r2SCAN+rVV10 predicts that a surface Cu atom (bonded to 8 Cu, and to Ge of the adsorbate; level with the adsorbate-free surface's top heavy atom) beside reacted GeH4 (split into GeH3 (on Cu) and H (on Cu)) on Cu(100) (clean surface) (coverage = 0.99/nm2) (remark: other products may be lower) has a minimum Cu–Cu bond length of 2.49 angstrom, a max. Cu-Cu bond distance of 2.61 angstrom and a d(Cu–Ge_ads) of 2.49 angstrom.